Computed values

We ran MS1 on orthorhombic ordered In0.5Ga0.5P0.75As0.25 (space group Cmm2, orthorhombic) (on the lattice of In2Ga2P3Sb) and found that its calculated VBM–CBM gap is 0.58 eV.